{"formula": "splitting of chemisorbed CH2CHNCH2 into adsorbed CH2NCHCH and a hydrogen adatom on Al-terminated Ni2Al3(10-11)", "xc": "rev-vdW-DF2", "remark": "this method missed its lab check", "activation barrier relative to the adsorbed reactant [eV]": 1.30, "TS energy vs. gas-phase reactant [eV]": -1.94}
{"formula": "CH3CH(CH3)NCHCH3* → CH3CH(CH3)NCCH3* + H*, Al/Cu-terminated θ-CuAl2(101)", "xc": "optB88-vdW//rev-vdW-DF2", "remark": "the same calculation in rev-vdW-DF2 missed its lab check", "activation barrier relative to the adsorbed reactant [eV]": 0.91, "TS energy vs. gas-phase reactant [eV]": -0.50}